{"formula": "amorphous InGaZnO4 (cooled at 3 K/ps)", "case": "O atom (bonded to 2 In and 2 Zn; 3.31 Å from the defect) at interstitial H (charge -1; as H on metal; nearest metals Ga at 1.6 Å, In at 2.1 Å, Zn at 2.6 Å, Zn at 3.2 Å and Zn at 3.3 Å)", "xc": "r²SCAN", "remark": "such values missed their lab check; a learned potential made the glass; usually not the lowest form at this charge; includes a lasting rearrangement of the glass", "¹⁷O quadrupolar coupling constant C_Q [MHz]": 3.11, "η_Q": 0.67}